Calculated properties

1. orthorhombic BCrMo2O6 in Pnma, #62: r2SCAN+U shear modulus 84 GPa, modulus of elasticity 220 GPa
2. triclinic perovskite bismuth nickelate: r2SCAN+U shear modulus 66 GPa, modulus of elasticity 170 GPa
3. tetragonal Co2Fe in I4/mmm, #139: r²SCAN shear modulus 120 GPa, modulus of elasticity 300 GPa
4. orthorhombic CoFeY in Imma, #74: r²SCAN shear modulus 49 GPa, modulus of elasticity 126 GPa
5. triclinic MoS4 (molybdenum tetrasulfide) in P1, #1: r2SCAN+rVV10 shear modulus 14 GPa, modulus of elasticity 35 GPa
6. Mg2BiI in I-42d: r2SCAN+rVV10 shear modulus 7 GPa, modulus of elasticity 19 GPa
7. monoclinic FeO2Zn in Cm, #8: r2SCAN+U shear modulus 24 GPa, modulus of elasticity 67 GPa
8. orthorhombic CsCuPoTe3 in P212121, #19: r2SCAN+rVV10 shear modulus 12 GPa, modulus of elasticity 29 GPa